[PBEsol on HSE06 geometries] monoclinic HfO2 (P21/c), N on O's site next to interstitial Cu, charge +1, spin 1/2, on the O site with 3 Hf at a mean 2.08 Å, about C1 symmetry, nucleus: Hf with 7 O at 2.04 to 2.23 Å and 1 Cu at 2.54 Å, 2.54 Å from the atom with the most spin (remark: hardly checked against measurements for such a metal; the isotropic part lacks core polarization): ¹⁷⁷Hf Fermi contact hyperfine interaction = -4.71 MHz, axial part (A∥ − A_iso)/2 of the ¹⁷⁷Hf hyperfine tensor = -0.21 MHz